Calculated properties

According to r²SCAN, chalcostibite copper antimony disulphide (Pnma) has a harmonic average of the effective mass of holes over crystal directions of 6.054 m₀.
According to r²SCAN, AsB₄P₂Sb (Pm) has a harmonic average of the effective mass of holes over crystal directions of 0.323 m₀.
At the vdW-DF2 level, AgH₅Rb₄ (R3̄m) shows a harmonic average of the effective mass of holes over crystal directions of 1.237 m₀.
According to r²SCAN, BaS₄Ti (C2/c) (biaxial ε∥ = -2%, (100) plane) (remark: doubtful) has a harmonic average of the effective mass of holes over crystal directions of 1.061 m₀.